First-principles data

## Al on Si's site near the interface of SiO2 on the polar faces of Al0.25Ga0.75N, 2.4 Å into the amorphous SiO2 from interface 1, the metal face, (0001), of Al0.25Ga0.75N against SiO2, at a site bonded to 4 O
hybrid DFT (HSE06) results
remark: one site in one model; involves a charge at which the stack's own anions bond to each other; this method missed its lab check
U_eff (q = 0): 0.18 eV

## aluminum on the indium site near the interface of a-Al2O3 on a-In3GaZn2O8, a-Al2O3 side, 0.1 Å from interface 1, site with 5 O nearest neighbors
DFT (r2SCAN) results
remark: one site in one model; involves a charge at which the stack's own anions bond to each other; the same calculation in HSE06 missed its lab check
U_eff (q = +1): -0.07 eV

## an O vacancy near the interface of SiO2 on the polar faces of 4H-SiC (model 3), 1.1 Å into the amorphous SiO2 from interface 1, the Si face, (0001), of 4H-SiC against SiO2, at a site bonded to 2 Si
DFT (r2SCAN) results
remark: one site in one model; the same calculation in HSE06 missed its lab check
U_eff (q = +1): -0.07 eV
U_eff (q = 0): 2.85 eV

## In on As's site near the interface of HfO2 on In-terminated InAs(001), 8.2 Å into the InAs from interface 1, the upper cation-terminated (001) face of InAs against HfO2, at a site bonded to 4 In
hybrid DFT (HSE06) results
remark: one site in one model; includes a wider rearrangement of the stack; not converged with the cell's size; its depth differs with its charge; this method missed its lab check
U_eff (q = +3): -0.27 eV

## interstitial H near the SiO2/Si(111) interface, 0.1 Å inside a-SiO2 from interface 1, Si coordination number 2 (q = +1) and 1 (q = -1)
TASK results
remark: one site in one model; its rebonding leaves an atom further out short of a bond; the same calculation in HSE06 missed its lab check
U_eff (q = 0): -0.12 eV

## near-interface H interstitial in the o-HfO2(100)/a-Al2O3 stack, 0.2 Å deep in the amorphous Al2O3 measured from interface #1, number of bonds: 1 to O for charge +1 e, 2 to Al for charge -1 e
TASK results
remark: one site in one model; the H stays a proton, with its electrons on the stack's own atoms; its depth differs with its charge; the same calculation in HSE06 missed its lab check
U_eff (q = 0): -3.42 eV

## near-interface O vacancy in a-SiO2/β-Ga2O3(010), a-SiO2 side, 3.1 Å from interface 1, site with 2 Si nearest neighbors
hybrid DFT (HSE06) results
remark: one site in one model; a nearby site is lower; a lower state of another sort isn't counted; this method missed its lab check
U_eff (q = +1): -1.97 eV

## H_i point defect near the interface of a-ZrO2 on a-Al2O3, 4.2 Å deep in the amorphous ZrO2 measured from interface #2, number of bonds: 1 to O for charge +1 e, 2 to Zr for charge -2 e
HISS results
remark: one site in one model; the H stays a proton, with its electrons on the stack's own atoms; the same calculation in HSE06 missed its lab check
U_eff (q = 0): -2.25 eV
U_eff (q = -1): 2.51 eV